First-principles data

Within LAK on r2SCAN geometries, an In atom (bonded to 4 O; 2.57 Å from the defect) at interstitial H (charge +1; as a hydroxyl; nearest metals In at 2.6 Å, In at 2.6 Å, In at 2.6 Å, In at 2.7 Å and Zn at 2.8 Å) in amorphous indium-zinc oxide (2:1 In:Zn) (remark: such values missed their lab check, which had only other elements; a learned potential made the glass; includes a lasting rearrangement of the glass; the sign means little, as η is near 1) is found to have a ¹¹⁵In nuclear quadrupole coupling constant (C_Q) of -393 MHz.